Calculations on the symmetric tilt grain boundary on the (307) plane about the [010] axis in MoSi$_{2}$ (C11b structure) with RPBE (remark: not checked against measurements; the cut leaves faces that lie above the crystal's plain ones) yield a work of separation of 3.14 J/m². With RPBE, we obtain for the Σ37 (610)[001] symmetric tilt grain boundary in CsCl-type NiAl (remark: not checked against measurements) a work of separation of 3.12 J/m². With r2SCAN, we obtain for the (503)[010] STGB in β-Sn (remark: not checked against measurements; r2SCAN puts another bulk phase lower; the work of separation may be too high; the cut leaves faces that lie above the crystal's plain ones; may depend on the cell's size; the boundary is a wide layer) a work of separation of 0.74 J/m². Calculations on a symmetric Σ = 11 [1-10] tilt boundary on the (113) plane of b.c.c. Ta with RPBE (remark: not checked against measurements) yield a work of separation of 3.84 J/m².